Computed values

1. rhombohedral LaAlO3 (space group R-3c), Si on Al's site, charge +1: r²SCAN ⟨q_Bader⟩ over 6 O atoms at 1.8 Å from the defect centre -1.56 e, ⟨q_Bader⟩ over 8 La atoms at 3.3 Å from the defect centre 2.16 e, ⟨q_Bader⟩ over 3 Al atoms at 3.8 Å from the defect centre 2.52 e
2. gaseous AlH(NHMe)⁺, cation of: hydrido(methylamido)aluminium: ωB97M-V//ωB97X-D3(BJ) spin multiplicity of the ground state 1
3. wurtzite AlN with As on 4.17% of the anion sites, stress-free, Al48N46As2 cell: HSE static dielectric constant in the c-plane, strain-clamped 8.17, ε∥(0) for E ∥ c at fixed strain 9.92
4. rock-salt magnesium monoxide, migration of the F interstitial, path: the lowest for long-range travel, charge -1: r²SCAN (remark: not checked against measurements) lowest principal component of the activation elastic dipole tensor, transition state minus the orientation average of the ground state (positive if the crystal expands) -13.7 eV, intermediate principal value of the saddle-point elastic dipole tensor relative to the orientation-averaged ground state (positive = expansive) 5.2 eV, largest eigenvalue of ΔPij = Pij(saddle) − ⟨Pij(ground state)⟩ averaged over orientations (positive for lattice expansion) 15.4 eV
5. rutile TiO2 with 1 Mg for Ti and 1 O vacancy in 8 formula units, lowest arrangement found, (110) film clamped to the lattice of IrO2, space group P1, the ideal rutile cell's axes a ≤ b, single domain at 0 K and fixed strain: LDA (remark: the same calculation in r2SCAN+rVV10 missed its lab check; functionals disagree on whether it's polar; for one orientation of the dopants; the cell is polar, so this may be a frozen ferroelectric's response; undoped rutile TiO2 comes out much too soft) out-of-plane εr between E = −1 and +1 MV/cm 61.8, electric-field-induced polarisation at 1 MV/cm along the stiffer of the two film-normal directions 5.30 μC cm⁻², capacitive energy density at 1 MV/cm (E ⊥ film plane, stiffer bias direction) 2.61 J/cm³
6. a-In–Ga–Zn–O with cation ratio In:Ga:Zn = 1:2:1, O atom (bonded to 2 Ga and 1 Zn; 3.82 Å from the defect) at an O vacancy holding one H (charge +1; as H on metal; the missing O was bonded to 3 Ga; nearest metals Ga at 1.9 Å, Ga at 2.3 Å, Ga at 2.3 Å, Zn at 2.5 Å and Ga at 3.4 Å): r²SCAN (remark: such values missed their lab check; a learned potential made the glass) ¹⁷O NMR quadrupolar coupling parameter C_Q 4.84 MHz, quadrupolar asymmetry 0.50
7. gaseous ZrCpCl3, name: trichloro(cyclopentadienyl)zirconium: ωB97X-D3(BJ) shortest centre–ligand Zr–C bond distance 2.472 Å, longest center-to-ligand Zr–C distance 2.483 Å, r(Zr-Cl) (center to ligand) 2.350 Å, Cl-Zr-Cl bond angle 106 deg, Cl–Zr–Cp bond angle 113 deg
8. bulk MgF2 crystal (space group P42/mnm), etch reaction MgF2(s) + 2 CH4(g) → Mg(CH3)2(g) + 2 HF(g): rev-vdW-DF2//r2SCAN+rVV10 (remark: only r2SCAN+rVV10 has a lab check's verdict) energy of the overall reaction per atom removed 7.94 eV
9. TiN (space group Fm-3m), free-standing 1.48 nm thick (100) film, 7 atomic layers: PBEsol on rescaled r2SCAN geometries (remark: this method missed its lab check on elements' work functions) work function Φ 2.93 eV
10. a-InGaZnO4 (low density, 5.53 g/cc), O atom (bonded to 1 In, 1 Ga and 1 Zn; to 1 Ga and 2 Zn without the defect; 3.98 Å from the defect) at interstitial H (charge +1; as a hydroxyl; nearest metals In at 2.6 Å, In at 2.6 Å, In at 2.7 Å, Ga at 2.8 Å and Ga at 2.8 Å): HSE06 on r2SCAN geometries (remark: such values missed their lab check; a learned potential made the glass; includes a lasting rearrangement of the glass) ¹⁷O NMR quadrupolar coupling parameter C_Q 5.65 MHz
11. reaction 2 [AlI3]2(g) + 1/2 [ScI3]2(g) + 6 H2(g) → Al3Sc(s) + AlI3(g) + 12 HI(g): optB88-vdW//rev-vdW-DF2 (remark: this method missed its lab check, putting depositions too far uphill) ΔE_rxn (electronic) 14.16 eV, Gibbs free energy of reaction at 200 °C and 1 bar partial pressure of each gas 10.53 eV, Gibbs free energy of reaction at 300 °C and 1 bar partial pressure of each gas 9.87 eV, Gibbs free energy of reaction at 400 °C and 1 bar partial pressure of each gas 9.22 eV
12. clean Rh(111) surface, O atom (in O2; bonded to O, and to 2 Rh of the surface) of reacted O3 (split into O (on Rh) and O2 (on Rh)), coverage 1.01 per nm²: r2SCAN ΔSCF on r2SCAN+rVV10 geometries (remark: other products may be lower) O 1s core-electron binding energy (CEBE) from EF on a scale anchored to one measured line 531.30 eV
13. bare diamond(100), with symmetric dimers (2×1): HSE06 ΔSCF on r2SCAN+rVV10 geometries EB(C 1s) (interior site ~3 Å deep, E_vac = 0, calibrated to one experimental line) 291.00 eV
14. the second intermediate in the aqueous cleavage of the Si-O bond of Si(OSiH3)F2-OSiH3 (a cluster model of SiO2) by H3PO4, 3 further explicit waters, etchant at 1 mol/L, associative path; at this point: adduct: ωB97M-V/SMD//B3LYP-D4 Wiberg index of the scissile Si–O bond to the leaving group 0.40, IAO atomic charge at the Si centre 1.99 e, leaving O atom charge (IAO) -0.84 e
15. one Cs atom on a freestanding ML h-BN membrane with a single N-site vacancy (V_N), where it lands from above, in a periodic sheet of 71 atoms: HSE06+rVV10 on r2SCAN+rVV10 geometries ε_HOMO relative to E_vac on the atom's side -2.99 eV, energy of the lowest unoccupied state referenced to the atom-side vacuum level -0.99 eV
16. bare Ru(0001) surface, ordered monolayer of the amine C6H7N (R-NH2 → RNH2*, R = phenyl), 4.54 molecules per nm², 2 per cell: rev-vdW-DF2 (remark: this kind of calculation missed its lab check; not every molecule is bonded to the surface) monolayer height, measured from the uncoated surface's highest atom to the molecules' highest atom with H omitted 6.1 Å
17. rearranged F-containing amorphous SiO2 after adsorption of 5.5 HF/nm², 1.45 nm² cell: RPBE//r2SCAN+rVV10 (remark: a rebuilt layer, which a real surface needn't reach; one patch of a glass that a learned potential made) vacuum level shift relative to the unmodified surface, referenced to the electrostatic potential deep in the slab -0.18 eV
18. F/NiAl(110) with 13.0 F atoms nm⁻² adsorbed on the originally clean surface, reaction F(g) → F(surface), 0.92 nm² cell: RPBE//r2SCAN+rVV10 (remark: r2SCAN+rVV10 missed its lab check; a rebuilt layer, which a real surface needn't reach) average reaction energy from zero to this coverage -4.84 eV
19. interstitial H in amorphous In-Ga-O with an In/Ga atomic ratio of 2/1, 180-atom sample no. 4: HSE06 (relaxed in HSE06) + transition-state theory with r2SCAN prefactors (remark: a learned potential made the glass; the activation energy is too high, to judge by measurements) log10(D [cm²/s]) (q = +1, T = 100 °C) -17.7, log10(D [cm²/s]) (q = +1, T = 200 °C) -14.4, log10(D [cm²/s]) (q = +1, T = 300 °C) -12.2, log10(D [cm²/s]) (q = +1, T = 400 °C) -10.7
20. hydroxylated α-Al2O3(0001), with 15.3 bridging OH per nm², intact adsorbed GaMe3, coverage 0.73 per nm²: r2SCAN on r2SCAN+rVV10 geometries change in the vacuum energy level from the adsorbate-free to the adsorbate-covered surface 0.52 eV
21. OsSi (osmium monosilicide) (space group Pm-3m, no. 221), point defect O_Si: GGA-PBEsol (remark: not checked against measurements) E_f − E_f,min for O sites, Os-rich limit bounded by zero native defect formation energy 0.00 eV, E_f − E_f,min for O sites, Si-rich limit bounded by zero native defect formation energy 4.07 eV, formation energy relative to the most stable O site, at the midpoint of the chemical potential range 1.77 eV
22. the Σ67 (972)[-111] symmetric tilt grain boundary in fcc Ir: r²SCAN largest cavity radius, center to nearest nucleus 2.21 Å
23. (Li, In)-codoped ZnO in the rocksalt structure (4.17% and 4.17% of cation sites, respectively), stress-free, one quasi-random Zn44Li2In2O48 cell: LDA (remark: the same calculation in r2SCAN+rVV10 missed its lab check) energy referenced to the wurtzite polymorph 177.4 meV per formula unit
24. HfZrO4 (hafnium zirconate) (space group Pc, no. 7), point defect Co_Hf, net spin 4 μB at charge +1 and 5 μB at charge 0, in a metastable form at charge +1: DD-r2SCAN (remark: the same atoms are lower as another defect; may be a broken-symmetry spin state; the host also self-traps holes; from an extrapolated curve; such barriers missed their lab check, and real ones can be far lower) classical hole capture barrier at charge 0 from the configuration coordinate diagram 0.02 eV, hole capture barrier from Marcus theory (initial charge state 0) 0.03 eV
25. gas-phase reaction Bi(NEtMe)3 → Bi(NEtMe)2 + NEtMe: a collision-limit estimate on ωB97M-V//PBE0-D3(BJ) (remark: not checked against measurements) log10 k∞ (s⁻¹), upper bound, 200 °C 0.1, log10 k∞ (s⁻¹), upper bound, 300 °C 3.7, log10 k∞ (s⁻¹), upper bound, 400 °C 6.2
26. hydroxylated (-111) surface of monoclinic ZrO2 with 4.5 bridging OH groups per nm², C atom (in C6H13S; bonded to 2 H and 2 C; one of 4 alike) of reacted HexSH (split into C6H13S (on Zr) and H (on O)), coverage 0.75 per nm²: r2SCAN ΔSCF on r2SCAN+rVV10 geometries (remark: its lab check passed, but had no case like this; other products may be lower) binding energy Eb of the carbon 1s level with respect to the vacuum level of the surface without adsorbates (calibrated to one measured line) 289.22 eV
27. the gas-phase dissociative electron attachment e⁻ + SnMeI → SnI + CH3⁻: B2GP-PLYP-D3(BJ)//ωB97X-D3(BJ) (remark: not checked against measurements) minimum energy thermochemically required for the reaction at 0 K 2.30 eV
28. silicon (100) surface, 2×1 dimer reconstruction, with one hydrogen atom on each dimer atom, reaction Si-H* + HfCpCl3 → Si-Cl* + HfH(C5H5)Cl2 (HfCpCl3 = trichloro(cyclopentadienyl)hafnium), 1.18 nm² cell, gas at 10 Pa: transition-state theory on ωB97M-V//r2SCAN+rVV10 (remark: not checked against measurements) log10 of the rate coefficient for desorption of the gaseous product in s⁻¹ at 250 °C 12.3
29. gaseous SnClBr⁻, doublet, anion of: bromochlorotin: ωB97X-D3(BJ) Sn–Cl distance 2.476 Å, Sn–Br distance 2.629 Å, θ_Br-Sn-Cl 97 deg
30. Ti3SiC2 (space group P63/mmc), r2SCAN structure: GGA-PBEsol G/A (ballistic) across (0001) 0.450 ×10¹⁵ S/m², G/A (ballistic) across (10-10) 0.458 ×10¹⁵ S/m², G/A (ballistic) across (11-20) 0.459 ×10¹⁵ S/m², G/A (ballistic) across (10-11) 0.467 ×10¹⁵ S/m²
31. [Ga(C3H4N2)(H2O)5]³⁺(aq) + C3H4N2(aq) ⇌ [Ga(C3H4N2)2(H2O)4]³⁺(aq) + H2O, ligand, in any protonation state: imidazole: ωB97M-V/SMD//B3LYP-D4 with 12 explicit outer waters (remark: this method missed its lab check; the method's mean absolute error on like measurements is 1.8 log units) common logarithm of the equilibrium binding constant at 25 °C 3.8, standard reaction Gibbs energy at 25 °C -21.7 kJ/mol
32. gallium-doped wurtzite AlN (66.7% of cation sites), stress-free, one quasi-random Ga32Al16N48 cell: LDA longitudinal acoustic velocity along c (open circuit) 8.82 km s⁻¹